Crystal, Space group, Method, Largest shear thickness coupling k2 [%], Largest clamped film e31f [C/m²], Largest harvesting figure [GPa]
WMoTe2Se2, P-6m2, r2SCAN+rVV10 and r2SCAN, 0.2, 0.19, 0.21
As12Sn3Sr14, "R3, #146", r2SCAN+rVV10 and r2SCAN, 1.5, 0.23, 0.28